Calculated properties

crystal	symmetry	system	functional	remark	result
Sc5Cr	Cmmm	-	DFT (PBEsol)	not the ground state; without LO-TO splitting	highest zone-center phonon 246 cm⁻¹
Hf2TaMo3	P4mm	-	DFT (r2SCAN)	-	density of states within about 0.2 eV of the Fermi level 0.965 states/eV per atom; Drude plasma energy (mean over directions) 5.341 eV; Drude plasma energy (in the basal plane) 6.077 eV; Drude plasma energy (along c) 3.426 eV; resistivity times mean free path, ρλ (mean over directions) 8.191 10⁻¹⁶ Ω m²; resistivity times mean free path, ρλ (in the basal plane) 6.309 10⁻¹⁶ Ω m²
TiCu2	P6/mmm	-	PBEsol+SOC	-	density of states within about 0.2 eV of the Fermi level 0.732 states/eV per atom
L10 AuCu	P4/mmm	uniaxial [001] strain of -2.4%	optB88-vdW	doubtful: the k-mesh, or the interpolation on it, may be too coarse	energy relative to the unstrained cell 2.034 meV/atom; uniaxial stress, positive in tension -0.647 GPa
TaRh2B4	Immm	-	DFT (PBEsol)	-	volume 9.4 Å³ per atom
GeSi2	P3m1	uniaxial [0001] strain of +2.4%	PBEsol on HSE06 bands+SOC	-	hole mobility at 300 K (mean over directions) 2595 cm²/(V s); hole mobility at 300 K (across the stress, on average) 3506 cm²/(V s)
Rb2BaCd2O4	C2/m	on the lattice of Cs2BaCd2O4	DFT (PBEsol)	-	calculated smallest direct gap 1.464 eV
W2TiMoTe8	P-6m2	uniaxial [11-20] strain of +0.75%	r2SCAN+rVV10	-	volume 26.3 Å³ per atom
kotulskite (PdTe)	P63/mmc	+1% biaxial strain in the (0001) plane	rev-vdW-DF2	-	density of states within about 0.2 eV of the Fermi level 0.549 states/eV per atom; mean Fermi velocity 5.564 10⁵ m/s; energy relative to the unstrained cell 2.091 meV/atom; mean in-plane stress, positive in tension 1.428 GPa
AlSc2In3N6	P3m1	-	DFT-LDA	doubtful: it includes the strain energy of another functional's geometry	formation energy -0.95 eV per atom
Hf2GeSb3	P-4m2	-	DFT (PBEsol)	doubtful	Drude plasma energy (along c) 2.215 eV; resistivity times mean free path, ρλ (along c) 49.62 10⁻¹⁶ Ω m²
RbYTe2	P-3m1	-	MACE-MPA-0 (machine-learned potential)	-	formation energy -1.41 eV per atom